DFT results

Q: What does PET-OMAD-S (machine-learned potential) give for Zr4Te5S (C2/m)?
A: The ΔEf is -1.09 eV atom⁻¹.

Q: What does PBEsol+D3(BJ) give for CuAs2O6 (No. 2)?
A: The magnetic moment per atom is 0.11 μB/atom.